Calculated properties

Calculations on neutral V_Mo (site 1 of 3) in trigonal Nb3Mo3Al2C4 (space group P3m1, trigonal) (48-atom simulation cell) with r²SCAN-L yield a density of states within about 0.4 eV of the Fermi energy of 0.459 states/eV per atom. Calculations on a neutral Au-on-Y antisite in Ca2YAu3 (space group Cmmm) (24-atom cell) with MS-B86bl yield a density of states within about 0.4 eV of the Fermi energy of 0.575 states/eV per atom. With HSE06 hybrid DFT, we obtain for tetragonal CaRh2GaSi (space group P4/nmm, tetragonal) a density of states within about 0.4 eV of the Fermi energy of 0.283 states/eV per atom. With r2SCAN meta-GGA, we obtain for tetragonal ZrCo4Ge6 (space group I-42m, tetragonal) a density of states within about 0.4 eV of the Fermi energy of 0.521 states/eV per atom. With DFT (PBEsol), we obtain for Sn_Co in C15 NbCo2 (1/16 substitution) a density of states within about 0.4 eV of the Fermi energy of 1.446 states/eV per atom. Calculations on a neutral H interstitial in V3C2 (space group R-3c) (40-atom cell) with DFT-LDA yield a density of states within about 0.4 eV of the Fermi energy of 0.572 states/eV per atom. Calculations on N substituting for O (site 1 of 3) in Ca2Co3O8 (space group C2/m) (1 in 16) with r2SCAN meta-GGA yield a density of states within about 0.4 eV of the Fermi energy of 0.271 states/eV per atom, an electron spin polarization in an energy window around EF of -91.99 %, a cell spin magnetic moment of 7 μ_B and a maximum local spin moment of 0.901 μ_B. With r²SCAN-L, we obtain for hcp Y (space group P6_3/mmc, hexagonal) a density of states within about 0.4 eV of the Fermi energy of 1.656 states/eV per atom.